First-principles data

- one Mg atom on a substrate-free 1H-NbS2 single layer with an isolated S vacancy in the upper atomic plane of S, adsorption geometry, approach from the underside: rev-vdW-DF2 (remark: the same calculation in r2SCAN+rVV10 missed its lab check) signed height from the midplane of the layer, positive above -2.84 Å
- gas-phase reaction In(acac)3 + H2O → In(OH)(acac)2 + Hacac, acac: acetylacetonato: ωB97M(2)//PBE0-D3(BJ) (remark: not checked against measurements) reaction enthalpy ΔHr at T = 298 K 84.5 kJ/mol
- amorphous SiO2 with 4.1 Si-CH3 per nm², N atom (in a molecule with no bond to the surface; bonded to 2 C) of intact adsorbed imidazole, coverage 0.69 per nm²: HSE06 ΔSCF on r2SCAN+rVV10 geometries (remark: not checked against measurements; one small patch, and a learned potential made the glass) core-level N 1s binding-energy shift (relative to N bonded to 2 C in gaseous imidazole) -1.31 eV
- monoclinic HfO2(-111) after fluorination to a coverage of 18.3 F/nm², one impact of a neutral 35 eV Ar atom, incident along the normal, aimed at a point 0.1 Å from the highest Hf atom, on a line that passes 0.54 Å from F 1.8 Å above the top and 0.10 Å from Hf at the top, slab at 0 K: r2SCAN molecular dynamics (remark: one trajectory, not a mean) kinetic energy of all atoms neither sputtered nor reflected at the end of the run (319 fs) 9.18 eV, change in potential energy ΔU at the end of the trajectory, t = 319 fs 11.25 eV, cumulative energy removed by heat-bath damping at the end of the run (t = 319 fs) 9.99 eV
- (11-24) twin boundary of WC-structured MoP: r²SCAN (remark: not checked against measurements) work of separation per unit area 3.13 J/m²
- Ge-substituted ZrO2 with the tetragonal P42/nmc structure and an Ge cation fraction of 3.12%, fully relaxed, single Zr31GeO64 SQS: r2SCAN+rVV10 (remark: this method missed its lab check) total energy relative to the ferroelectric orthorhombic phase (Pca21) -2.2 meV per formula unit
- CH2NH* on Al/Ni-terminated NiAl(110): detailed balance with unit sticking on optB88-vdW//rev-vdW-DF2 (remark: the same calculation in rev-vdW-DF2 missed its lab check on binding energies) log₁₀ of the desorption rate coefficient in s⁻¹ at 200 °C 5.6, log₁₀ of the desorption rate coefficient in s⁻¹ at 300 °C 7.7, log₁₀ of the desorption rate coefficient in s⁻¹ at 400 °C 9.2
- molybdenum film growth reaction MoBr4(g) + 2 Al(CH3)3(g) → Mo(s) + 2 Al(CH3)Br2(g) + 2 C2H6(g): rev-vdW-DF2 (remark: this method missed its lab check, putting depositions too far uphill) reaction energy from total electronic energies -4.80 eV, reaction free energy at 200 °C with each gas at 1 bar -4.81 eV, reaction free energy at 300 °C with each gas at 1 bar -4.85 eV, reaction free energy at 400 °C with each gas at 1 bar -4.87 eV